Calculated properties

| Crystal | Symmetry | System | Theory | Remark | Result |
|---|---|---|---|---|---|
| BSiPN4 | R3, rhombohedral | - | DFT-PBEsol | - | lowest ω_opt(Γ) (< 0 if imaginary) 190.1 1/cm; mean high-frequency relative permittivity 3.803; directionally averaged long-wavelength refractive index 1.950; Δn (n_e − n_o) -0.011 |
| double perovskite NaLa2TaO6 | - | +0.75% [010]/[100] shear strain | CHGNet 0.3.0 (machine-learned potential) | - | lowest ω_opt(Γ) (< 0 if imaginary) 46.48 1/cm |
| MgGa2HfO6 (magnesium gallium hafnium oxide) | R3, rhombohedral | uniaxial ε_[11-20] = +2.4%, ε_⊥ = 0 | DFT-PBEsol | - | lowest ω_opt(Γ) (< 0 if imaginary) 132.7 1/cm; mean high-frequency relative permittivity 4.371; directionally averaged long-wavelength refractive index 2.091 |
| ZnHfSb (zinc hafnium antimonide) | P4/nmm, tetragonal | - | DFT-PBEsol | - | lowest ω_opt(Γ) (< 0 if imaginary) 84.03 1/cm |
| Pd-Ag-Al compound PdAgAl2 | P4/mmm, tetragonal | - | DFT-PBEsol | - | lowest ω_opt(Γ) (< 0 if imaginary) 83.33 1/cm |
| cesium calcium iodide | Cmcm, orthorhombic | - | DFT-PBEsol | - | lowest ω_opt(Γ) (< 0 if imaginary) 30.57 1/cm; mean high-frequency relative permittivity 3.717; directionally averaged long-wavelength refractive index 1.928 |
| Sr2GeSiN4 | I-4, tetragonal | - | DFT-PBEsol | - | lowest ω_opt(Γ) (< 0 if imaginary) 130.3 1/cm; mean high-frequency relative permittivity 5.481; directionally averaged long-wavelength refractive index 2.341; Δn (n_e − n_o) -0.098 |
| MnCo2 | Fd-3m | - | SevenNet-0 (machine-learned potential) | - | lowest ω_opt(Γ) (< 0 if imaginary) 28.93 1/cm |
| SrRhGe3 | I4mm | at 7.5 GPa | DFT-PBEsol | - | lowest ω_opt(Γ) (< 0 if imaginary) 108.9 1/cm |
| CuGa3P2Te2 | P-4m2, tetragonal | - | DFT-PBEsol | - | lowest ω_opt(Γ) (< 0 if imaginary) 45.75 1/cm; average lattice thermal conductivity at 300 K 11.61 W m-1 K-1; κ_L perpendicular to c at 300 K 13.75 W m-1 K-1; c-axis lattice thermal conductivity at 300 K 7.329 W m-1 K-1; mean phonon thermal conductivity κ_ph at 300 K, excluding phonon-isotope scattering 12.02 W m-1 K-1 |
| InGa3P3As | Amm2, orthorhombic | uniaxially strained by +1% along [001] | DFT-r2SCAN | - | lowest ω_opt(Γ) (< 0 if imaginary) 61.44 1/cm |
| CdZnPbO4 | Imma | - | DFT-PBEsol | - | lowest ω_opt(Γ) (< 0 if imaginary) 44.27 1/cm |
| BaFCl | P4/nmm | - | DFT-PBEsol | - | lowest ω_opt(Γ) (< 0 if imaginary) 80.26 1/cm |
| Y2Si (yttrium silicide) | R-3m, rhombohedral | - | PET-OMat-S (machine-learned potential) | - | lowest ω_opt(Γ) (< 0 if imaginary) 127.0 1/cm |
| NaLiTa2S4 | P-3m1 | -1% biaxial strain in the (0001) plane | PET-OMAD-S (machine-learned potential) | - | lowest ω_opt(Γ) (< 0 if imaginary) 43.47 1/cm |
| SnGe3S4 | Pm, monoclinic | at the lattice parameters of SnGe3Se4 | rVV10 | - | lowest ω_opt(Γ) (< 0 if imaginary) 26.38 1/cm |
| Nb-Os compound Nb11Os | Immm, orthorhombic | pressurized to 6 GPa | DFT-PBEsol | - | lowest ω_opt(Γ) (< 0 if imaginary) 119.2 1/cm |
| Sr2AuO2Cl | R-3m, rhombohedral | - | vdW-DF2 | - | lowest ω_opt(Γ) (< 0 if imaginary) 52.51 1/cm |
| CdZnSeTe | R3m | - | Stillinger-Weber (force field) | - | lowest ω_opt(Γ) (< 0 if imaginary) 69.04 1/cm |
| KGeTaO5 | C2/c, monoclinic | - | DFT-PBEsol | - | lowest ω_opt(Γ) (< 0 if imaginary) 80.12 1/cm; mean high-frequency relative permittivity 4.084; directionally averaged long-wavelength refractive index 2.021 |
| titanium orthosilicate | Cmmm, orthorhombic | +1.5% [010]/[001] shear strain | DFT-PBEsol | - | lowest ω_opt(Γ) (< 0 if imaginary) 92.61 1/cm; average lattice thermal conductivity at 300 K 24.88 W m-1 K-1; mean phonon thermal conductivity κ_ph at 300 K, excluding phonon-isotope scattering 25.08 W m-1 K-1 |
| Sr4AsBiO | I4mm | - | DFT-PBEsol | - | lowest ω_opt(Γ) (< 0 if imaginary) 60.08 1/cm |
| Sc-Ti-Ru-Al compound Sc3Ti3Ru2Al4 | I4/mmm, tetragonal | +4.5% [100]/[001] shear strain | PET-MAD-S 1.6 (machine-learned potential) | - | lowest ω_opt(Γ) (< 0 if imaginary) 110.4 1/cm |
| Ni4GeSi | P4/mmm, tetragonal | - | MACE-MPA-0 (machine-learned potential) | doubtful: it relaxed to a cell whose proportions differ from the given one's by over 8% | lowest ω_opt(Γ) (< 0 if imaginary) 108.8 1/cm |
| Sr-Sn compound SrSn4 | I4/mmm, tetragonal | - | DFT-r2SCAN | - | lowest ω_opt(Γ) (< 0 if imaginary) 29.83 1/cm |
| CsRbK2Cd4As4 | C2/m, monoclinic | - | DFT-PBEsol | - | lowest ω_opt(Γ) (< 0 if imaginary) 32.03 1/cm |
| TaN | P-62m | +1.6% biaxial strain in the (0001) plane, other dimensions held | DFT-HSE06 | - | lowest ω_opt(Γ) (< 0 if imaginary) 149.9 1/cm |
| galena (lead(II) sulfide) | Fm-3m, cubic | +2% isotropic strain within the (111) plane | PET-OMAD-S (machine-learned potential) | - | lowest ω_opt(Γ) (< 0 if imaginary) 48.97 1/cm |
| Cu2ZnBr4 (copper zinc bromide) | P-42m, tetragonal | pressurized to 4.5 GPa | PET-OMAD-S (machine-learned potential) | - | lowest ω_opt(Γ) (< 0 if imaginary) 35.17 1/cm |
| CdInBiTe (cadmium indium bismuth telluride) | R3m, rhombohedral | - | PET-OMAD-S (machine-learned potential) | - | lowest ω_opt(Γ) (< 0 if imaginary) 25.47 1/cm; average lattice thermal conductivity at 300 K 3.258 W m-1 K-1; κ_L perpendicular to c at 300 K 3.262 W m-1 K-1; c-axis lattice thermal conductivity at 300 K 3.250 W m-1 K-1; mean phonon thermal conductivity κ_ph at 300 K, excluding phonon-isotope scattering 3.277 W m-1 K-1 |
| LaCo2B2 (lanthanum cobalt boride) | I4/mmm, tetragonal | -1% isotropic strain within the (001) plane | MACE-MPA-0 (machine-learned potential) | - | lowest ω_opt(Γ) (< 0 if imaginary) 122.3 1/cm |
| C15 TaCr2 | - | uniaxially strained by +2% along [111] | DFT-PBEsol | - | lowest ω_opt(Γ) (< 0 if imaginary) 146.8 1/cm |